Computed values

a-InGaZnO<sub>4</sub>, O atom (neighbours Zn at 1.94 Å (which has 4 O), In at 2.14 Å (5 O), In at 2.14 Å (5 O), In at 2.34 Å (7 O)), pristine, quenched model 7 by r2SCAN (remark: not checked against measurements; a learned potential made the glass) → initial-state O 1s core-level shift (CLS) from the mean O binding energy in the defect-free film -0.04 eV